| crystal | functional | remark | common logarithm of the desorption rate coefficient k_des in s⁻¹ at 200 °C | common logarithm of the desorption rate coefficient k_des in s⁻¹ at 300 °C | common logarithm of the desorption rate coefficient k_des in s⁻¹ at 400 °C |
|---|---|---|---|---|---|
| CH3CH2CH3 on Rh(100) | detailed balance with unit sticking on r2SCAN+rVV10//rev-vdW-DF2 | the same calculation in rev-vdW-DF2 missed its lab check on binding energies | 9.0 | 10.0 | 10.7 |
| Pt(CH2CHCH2)2 on Pt(111) | detailed balance with unit sticking on RPBE//rev-vdW-DF2 | the same calculation in rev-vdW-DF2 missed its lab check on binding energies | 6.5 | 8.6 | 10.1 |